Computed values

* Y2Mo2Ge2C, (100)-cut slab, thickness t ≈ 9 Å (ordered-cell indices), Cr substitution at the outermost Mo sites: GGA-PBEsol average distance from each atom to its closest neighbor 2.263 Å, thickness between the outermost atoms 7.874 Å, nearest-neighbour distance from a substitution site to the rest of the slab 1.837 Å